1. Li2ZnSe2 (P3m1): r²SCAN+rVV10 shifted to the HSE06 gap refractive index at long wavelengths 2.34, electronic permittivity 5.48, refractive index at 589 nm 2.48, birefringence at long wavelengths 0.020, birefringence at 589 nm 0.022, onset of direct absorption at 1 per μm 2.62 eV
2. NaCuZrS3 (Cmcm): r2SCAN distance to the next valence band 0.21 eV
3. AcGa(PO4)2 (P-3): HSE06 calculated band gap 7.18 eV
4. BiSF (P63mc): r2SCAN calculated band gap 1.96 eV
5. Sr2IrB10 (Pbam): r2SCAN volume 11.0 Å³ per atom
6. BaRh2Cu (R3m): r2SCAN log moment slope with log volume 1.91, hydrostatic bulk modulus 73.2 GPa
7. SrPtSnGe2 (I4mm): r2SCAN bulk modulus 83 GPa
8. La2In8Ga (P4/mmm): r2SCAN energy of formation -0.41 eV per atom
9. Sc13Mg2 (P-1): r2SCAN electrons per atom (filled shells, Sc 3d) 1.9, band centre from the Fermi level (filled shells, Sc 3d) -0.84 eV
10. Cu4SiP10 (R3m): r2SCAN absorption of a small sphere in water (400 to 700 nm) 6.2 μm²/μm³, absorption of a small sphere in water (700 to 1350 nm) 1.6 μm²/μm³
11. CsPuSiS4 (P-1): r²SCAN+rVV10 mean electron mass 9.40 electron masses
12. Y4Pt2Zn (R-3m): r2SCAN colour CIELAB (L*) 74, colour CIELAB (a*) 4, colour CIELAB (b*) 21, colour CIELAB (C*) 21